Calculated properties

At the hybrid DFT (HSE06) level, a Zn(Ir) center (8-fold site) in Ir₂PtNiAl₄ (P4mm) (1 out of 8) shows a substitution energy of 2.70 eV. According to DFT (PBEsol), Sn substituting for Se (site 2 of 3) in Cu2CdSiSe4 (Pmn21) (1 in 16) has a substitution energy of 2.18 eV. At the r²SCAN+D3(BJ)-ATM+SOC level, a Ga(Cu) center in stannite-type Cu₂ZnGeS₄ (1 out of 10) (remark: doubtful: it includes the strain energy of another functional's geometry) shows a substitution energy of 1.69 eV. At the PET-OMAD-S (machine-learned potential) level, a B(Si) center (next to 2 Ge and 2 Si) in SnGe₃Si₆ (I4̄m2) (1 out of 30) shows a substitution energy of 0.43 eV.